First-principles data

With HSE06, we obtain for a (001)-cut slab of Ge3Zr (roughly 10 Å in thickness, outermost Zr sites occupied by Sc) (remark: doubtful: this k-mesh is coarse for a metal) a work function of 4.35 eV.
With HSE06, we obtain for the Ni3Pt (100) surface (No. 139) (d_slab = 3.6 Å) (remark: doubtful: the cells may be in different spin or electronic states, so their differences needn't come from the stated change) a work function of 4.80 eV.
With r2SCAN+SOC, we obtain for the Hf5N6Y (010) surface (No. 12) (d_slab = 14.5 Å) a work function of 3.57 eV.
Calculations on the (001) surface of TaPd3 (Pmmn) (14.5 Å film) with PBEsol yield a work function of 4.90 eV.